Simulation summary

formula, space group, system, theory, result
Ti2CrIr, Fm-3m, -, mBEEF, net magnetic moment μ 0.20 μB per atom
In4Se3S, P-3m1, "neutral Se vacancy (site 2 of 3), 48-atom cell", r²SCAN+D3(BJ), computed width of the largest electronic gap close to EF 0.785 eV; computed HOMO-LUMO gap 0.785 eV